DFT results

We ran RPBE ΔSCF on r²SCAN+rVV10 geometries on a C atom (in C2H5Zn; bonded to 2 H, C and Zn) of reacted ZnEt2 (split into C2H5Zn (on Mo) and C2H5 (on Mo)) on Mo(110), with half a layer of O in threefold hollows (2×1) (coverage 0.89 per nm²) (remark: its lab check passed, but had no case like this; other products may be lower) and found that its C 1s core-electron binding energy (CEBE) from EF on a scale anchored to one measured line is 283.25 eV.
We ran RPBE//r²SCAN+rVV10 on the 4H-SiC(0001) surface with one OH on every topmost Si atom, after substitution of F for 3.1 OH per nm² (periodic surface cell, 0.98 nm² in area) (remark: on the hexagonally stacked one of this polytype's two terraces; r2SCAN+rVV10 missed its lab check on level shifts; the starting surface has a lower form) and found that its change in vacuum level on surface modification, aligned to the potential in the slab interior is 0.48 eV.
We ran r²SCAN on r²SCAN+rVV10 geometries on a Cl atom (bonded to Hf; accepting an H bond from O; Cl-Hf 2.47 Å; one of 2 alike) of intact adsorbed HfCl4 on amorphous Al2O3 with 7.2 OH per nm² (coverage 0.90 per nm²) (remark: one small patch, and a learned potential made the glass; the surface is metastable, as it has a lower form; a bond of the surface opens) and found that its Q_Bader of Cl (ground state) is -0.67 e, its final-state partial charge on Cl from Bader analysis, including the charge of the core hole is 0.05 e, its adsorbate Bader electron gain in the core-hole state (overstates charge transfer) is 0.18 and its range of initial-state Cl 2p3/2 core-level shifts among like atoms (max − min) is 0.18 eV.
When gaseous MoCl5(AsH3) (name: (arsine)pentachloromolybdenum) is calculated with r²SCAN-D4//ωB97X-D3(BJ) (remark: not checked against measurements), the IP_vert is 8.38 eV, the adiabatic ionization energy (cation is a weakly bound complex of fragments) is 8.28 eV, the vertical EA is 3.25 eV, the EA (adiabatic) is 3.72 eV and the first VDE of the corresponding monoanion is 3.75 eV.
We ran HSE06-D3(BJ)//r²SCAN+rVV10 on the reaction H* + H* → H2(g) (recombinative desorption; both atoms leave one Si atom) with both atoms from the first of two neighbouring top atoms that aren't dimerised (SiH-H and SiH-H) on hydrogen-terminated Si(001)-2×1 surface, in-plane strain +3.0% (positive = tensile) (slab model with a 2.51 nm² lateral cell) (remark: not checked against measurements) and found that its reaction energy with products at infinite separation is 1.83 eV and its ΔEr to the adsorbed product state, prior to desorption is 1.85 eV.
When the gas-phase ligand-exchange reaction WOCl₄ + AlI₃ → WOCl₃I + AlClI₂ is calculated with PBE0-D3(BJ)//ωB97X-D3(BJ) (remark: not checked against measurements), the molar reaction enthalpy ΔrH at T = 298 K is -0.1 kJ mol⁻¹.
We ran DD-PBE0 on oxygen interstitial defect in amorphous In-Ga-Zn oxide of metal composition In:Ga:Zn = 10:1:1 (at the position where it settles into a peroxide moiety at charge 0, one O bridging In atoms at 2.18 and 2.26 Å, the other bridging In atoms at 2.16 and 2.22 Å) (remark: a learned potential made the glass; not checked against measurements, and a related check on crystals missed; a single hole may be bound too weakly; one site in one model) and found that its E_CBM - E(0/-1) is 0.48 eV, its E_CBM - E(-1/-2) is 1.12 eV, its acceptor ionization energy (0/-1) is 2.29 eV and its E(-1/-2) - E_VBM is 1.65 eV.
We ran rev-vdW-DF2 on OH adlayer on Si-terminated C54-TiSi₂(111) (slab area 1.36 × 10⁻¹⁴ cm² per cell) (remark: not checked against measurements; the surface itself rearranges; at best metastable in rev-vdW-DF2; lies above a mixture of thinner and denser layers in rev-vdW-DF2; may be far too high, as forms that rebuild the surface were set aside) and found that its E_f per adsorbate at 16.1 nm⁻² (average, referenced to H₂O(g) and H₂(g)) is -0.95 eV.
When ZrIr (space group Cmcm) (r2SCAN structure, axes a < c < b) is calculated with HSE06 + Boltzmann transport with a constant mean free path (remark: the same calculation in r2SCAN missed its lab check; so anisotropic that a polycrystal's value can lie far from the mean), the apparent Hall density at T = 295 K based on the magnitude of the average RH is 0.963 ×10²² cm⁻³ and the carrier Hall mobility normalised to a mean free path of 1 nm at 295 K is 3.51 cm²/(V s).
When the gas-phase reaction GaH2(NH2) → GaH + NH3 is calculated with PBE0-D3(BJ), the modulus of the imaginary harmonic frequency of the transition structure is 1459 cm^-1, the transition-state Ga-H bond length (bond being broken) is 1.641 Å, the transition-state Ga-N bond length (bond being broken) is 2.005 Å and the transition-state N-H bond length (bond being formed) is 1.503 Å.
We ran HISS + one-dimensional multiphonon theory with HSE06 coupling on a vacancy of In in zinc-blende InP (space group F-43m) (net spin 2 μB at charge -1 and 1 μB at charge -2) (remark: the same atoms are lower as another defect; the spin is unsure; the carrier changes its orbital on the way; from an extrapolated curve; other routes probably dominate; such values missed their lab check badly, and real capture can be far faster) and found that its direct NMP hole capture cross section, 300 K, charge state -2 is 3.3e-16 cm².
When monoclinic HfO₂ (P21/c) alloyed with Ti at 6.25% of the metal sites (in-plane cell vectors of the polar phase's (111) plane scaled by 0% biaxial strain, own orientation of lowest energy, one special quasi-random Hf₃₀Ti₂O₆₄ cell) is calculated with HSE06 on r²SCAN+rVV10 geometries (remark: not checked against measurements; the monoclinic phase is strongly distorted), the calculated band gap (counting any defect levels) is 4.97 eV.
We ran B2GP-PLYP-D3(BJ)//ωB97X-D3(BJ) on the gas-phase ion-pair formation e⁻ + ZnCl2(OH2) → ZnCl(OH2)⁺ + Cl⁻ + e⁻ (remark: not checked against measurements) and found that its thermochemical threshold Eth(0 K) is 7.72 eV.
When trimethoxy(propyl)silane adsorbed on a-SiO₂ (4.1 OH/nm²) (1.45 nm² of surface per supercell) is calculated with r²SCAN+rVV10 (remark: one patch of a glass that a learned potential made; the slab has a lower form), the shortest O–H distance between the molecule and the surface (O in the molecule, H in the surface) is 1.68 Å and the Bader net charge of the adsorbate is 0.07 e.
When bond scission in Al(CH₃)₂ClI* forming Al(CH₃)₂Cl* + I* on Al-terminated θ-CuAl₂(001) after preadsorption of 8.2 Cl atoms nm⁻² (slab area 1.46 × 10⁻¹⁴ cm² per cell) is calculated with optB88-vdW//rev-vdW-DF2 (remark: this method puts whole depositions too far uphill; the surface itself rearranges; the layer rearranges into a higher form than its reference, and a lower one may exist), the ΔE_rxn (species adsorbed separately) is 0.05 eV.
We ran ωB97M-V/C-PCM//B3LYP-D4 on the aqueous cleavage of the Si-O bond of Si(CH3)3-OSiH3 (a cluster model of a low-k organosilicate) by water (helped by F⁻) (direct reaction in 1 M etchant without forming an adduct, 3 extra explicit solvent waters) (remark: this method missed its lab check) and found that its G_rel of the reactant complex (RC) at 25 °C, with the infinitely separated reactants set to zero is 39.3 kJ mol⁻¹, its Gibbs energy of the transition state relative to the separated reactants (Si-O forms, Si-O breaks and H transfer, 25 °C) is 112.7 kJ/mol and its G(product complex) − G(separated reactants) at 25 °C is 35.7 kJ mol⁻¹.
We ran HSE06 on r²SCAN geometries on an O atom (bonded to 3 In and 1 Zn; to 3 In and 2 Zn without the defect; 2.62 Å from the defect) at an O vacancy (charge +2; the missing O was bonded to 3 In and 1 Zn; nearest metals In at 2.0 Å, In at 2.2 Å, In at 2.6 Å, Zn at 2.8 Å and Zn at 2.9 Å) in amorphous indium zinc oxide with an atomic In:Zn ratio of 1:3 (remark: such values missed their lab check; a learned potential made the glass; includes a lasting rearrangement of the glass) and found that its oxygen-17 quadrupolar coupling C_Q is 5.78 MHz.
We ran scalar-relativistic r²SCAN on an isolated system of one neutral tungsten atom and one neutral mercury atom (lowest-energy electronic state found) and found that its relative energy E_rel of the second-lowest vs. the lowest electronic configuration found at 1.2 Å is 0.56 eV, its relative energy E_rel of the second-lowest vs. the lowest electronic configuration found at 1.3 Å is 0.62 eV, its relative energy E_rel of the second-lowest vs. the lowest electronic configuration found at 1.4 Å is 0.43 eV, its relative energy E_rel of the second-lowest vs. the lowest electronic configuration found at 1.5 Å is 0.05 eV, its relative energy E_rel of the second-lowest vs. the lowest electronic configuration found at 1.6 Å is 0.17 eV and its relative energy E_rel of the second-lowest vs. the lowest electronic configuration found at 1.8 Å is 0.07 eV.
When a Ga atom (bonded to 4 O at 1.82 to 1.88 Å) in amorphous gallium zinc oxide with an atomic Ga:Zn ratio of 2:1 (no defects, quench #2) is calculated with r²SCAN with semicore states (remark: such values missed their lab check; a learned potential made the glass), the ⁷¹Ga QCC (C_Q) is -15.0 MHz.
We ran HSE06 on r²SCAN geometries on an O atom (bonded to 4 In; 2.59 Å from the defect) at an O vacancy (charge +2; the missing O was bonded to 4 In; nearest metals In at 2.3 Å, In at 2.3 Å, In at 2.3 Å, In at 2.5 Å and In at 3.3 Å) in amorphous indium zinc oxide with an atomic In:Zn ratio of 1:1 (remark: such values missed their lab check; a learned potential made the glass; the structure isn't a minimum in HSE06; includes a lasting rearrangement of the glass) and found that its oxygen-17 quadrupolar coupling C_Q is 4.38 MHz.
We ran PBE0-D3(BJ) on gaseous Hf(MeCp)Br3 and found that its min. d(Hf-C) (central atom–ligand) is 2.458 Å, its longest Hf-C bond length, centre to ligand is 2.480 Å, its interatomic distance between the central hafnium atom and the bromine atom of the ligand is 2.493 Å, its IAO atomic charge at the Hf center is 1.10 e and its central-atom Hf charge from Bader charge analysis is 2.24 e.
We ran harmonic transition-state theory on optB88-vdW//rev-vdW-DF2 on the reaction BN* → B* + N* on Si-terminated tetragonal WSi2(112) (remark: the same calculation in rev-vdW-DF2 missed its lab check on barriers; the surface itself rearranges) and found that its log10(kf/s⁻¹) at 200 °C is -1.0, its log10(kf/s⁻¹) at 300 °C is 1.5 and its log10(kf/s⁻¹) at 400 °C is 3.2.
When the gas-phase reaction NbBr2 → NbBr + Br is calculated with PBE0-D3(BJ), the Nb-Br bond distance to the departing ligand in the reactant complex is 2.436 Å, the total Wiberg-Mayer bond index to the leaving ligand is 1.01, the reciprocal of the compliance constant of the bond that breaks is 199 N/m, the Σq_Bader over the atoms of the leaving ligand, reactant state is -0.59 e and the vertical electronic dissociation energy (unrelaxed fragments) is 432 kJ mol⁻¹.
When wurtzite Al0.67Sc0.33N with Ca on 4.17% of the cation sites and O on 4.17% of the anion sites (stress-free, one quasi-random Al30Sc16Ca2N46O2 cell) is calculated with DFT-HSE06 (remark: not checked against measurements), the a lattice parameter is 3.304 Å and the lattice constant c is 4.953 Å.
We ran harmonic transition-state theory on RPBE//rev-vdW-DF2 on the elementary step Ir(C₂H₅)F₅* + H* → IrF₅* + C₂H₆* on Al/Ir-terminated IrAl(110) (remark: only an estimate, as no saddle converged) and found that its log₁₀(k1/s⁻¹), forward step, per site with θ = 1 for each adsorbed reactant, T = 200 °C is -3.8, its log₁₀(k1/s⁻¹), forward step, per site with θ = 1 for each adsorbed reactant, T = 300 °C is -1.0, its log₁₀(k1/s⁻¹), forward step, per site with θ = 1 for each adsorbed reactant, T = 400 °C is 1.0 and its log10 of the reverse rate constant in s⁻¹ at 300 °C, per site at unit coverages is -9.8.
We ran HSE06+D3(BJ)//r²SCAN+rVV10 on Cu_4 cluster supported on a MoS₂ monolayer (minimum-energy configuration found, non-reacted with the surface) (remark: the same calculation in r2SCAN+rVV10 missed its lab check) and found that its binding energy per atom relative to isolated adatoms (positive = bound) is 0.60 eV, its energy released per atom on forming the adsorbed cluster from free gas-phase atoms (positive if exothermic) is 2.06 eV and its splitting energy into 2-atom + 2-atom adsorbed clusters is 1.48 eV.
When 1/2[11̄0](111) slip in cubic BAs (space group #216) (on the shuffle plane, slip plane compressed equibiaxially by 2%) is calculated with LDA on r²SCAN geometries (remark: not checked against measurements), the unstable stacking-fault energy, also relaxed sideways is 2782 mJ/m².
We ran r²SCAN+rVV10 on w-GaN:Sc with Sc at 41.7% of cation sites ((0001)-oriented film at +3% biaxial strain, single Ga₂₈Sc₂₀N₄₈ special quasirandom structure) (remark: this method missed its lab check) and found that its electronic dielectric constant in the basal plane is 6.00 and its high-frequency dielectric constant parallel to the c axis is 6.20.
When thermal ALD of Rh on Rh(111) from Rh(acac)(cod), then chd (doses: 10 Pa for 2 s then 100 Pa for 10 s, with 5 s purges, acac: acetylacetonate, chd: 1,3-cyclohexadiene, cod: 1,5-cyclooctadiene) is calculated with a mean-field microkinetic model on RPBE//rev-vdW-DF2 (worse than guessing on published processes) (remark: this model missed its lab check; the model has no sink for the precursor's carbon, so any that stays limits growth; no growth of Rh; that may be false, as this functional puts deposition too far uphill), the net Rh growth per cycle at 100 °C is 0.00 atoms/nm², the net Rh growth per cycle at 200 °C is 0.00 atoms/nm², the net Rh growth per cycle at 300 °C is 0.00 atoms/nm² and the net Rh growth per cycle at 400 °C is 0.00 atoms/nm².
When the reaction CHCHC* → C2H2* + C* on Ni/Si-terminated NiSi(010) (axes b < a < c) is calculated with harmonic transition-state theory on optB88-vdW//rev-vdW-DF2 (remark: the same calculation in rev-vdW-DF2 missed its lab check on barriers; the barrier may be too low, as DFT didn't follow the whole path), the log10(kf/s⁻¹) at 200 °C is -0.8, the log10(kf/s⁻¹) at 300 °C is 1.7, the log10(kf/s⁻¹) at 400 °C is 3.4 and the log10 of the reverse rate constant in s⁻¹ at 300 °C, per site at unit coverages is 5.3.
When the reaction P-O + H2O → P-OH + H-O of one molecule with one P-O bond in P-doped silica glass (PSG, atomic P/Si = 1/8, Si₃₂P₄O₇₄ supercell) (site selected as typical, P–O distance 1.59 Å, first shell of 4 O for the attacked P and 2 P for the leaving O, P–O–P = 133°) is calculated with PBE0-D3(BJ) on r²SCAN+rVV10 geometries (remark: the same calculation in r2SCAN+rVV10 missed its lab check on reaction energies; the glass is a bond-switching model), the E(product) − E(empty glass) − E(free molecule) is -0.07 eV.
When the reaction O-H* + MoO2Cl2 → O-MoO2Cl* + HCl at a full inhibitor layer of 3-hexyne (bound by hexyne + H* → C6H11*; 2.7 per nm²) on amorphous TiO2 with 4.1 OH per nm² (1.46 nm² cell, gas at 10 Pa) is calculated with transition-state theory on optB88-vdW//r²SCAN+rVV10 (remark: not checked against measurements; an unconfirmed saddle; one patch of a glass that a learned potential made; with estimated vibrations), the kB T² d ln k/dT for the reaction from the adsorbed state at 400 °C is 0.13 eV, the log k (base 10, k in s⁻¹) for the surface reaction from the adsorbed state at 400 °C is 12.2, the decadic logarithm of the reverse reaction rate constant, k in s⁻¹, at 400 °C is 13.0 and the log10 of the reaction probability per impingement at T = 400 °C is -1.3.